ScMnF7 (P21, #4)
functional: hybrid DFT (HSE06)
calculated minimum direct band gap: 4.74 eV

SnNbSb (Fmmm, #69)
functional: DFT (r2SCAN)
elastic stiffness C11: 206 GPa
elastic stiffness C12: 73.8 GPa
elastic stiffness C13: 58.1 GPa
elastic stiffness C22: 216 GPa
elastic stiffness C23: 65.5 GPa
elastic stiffness C33: 205 GPa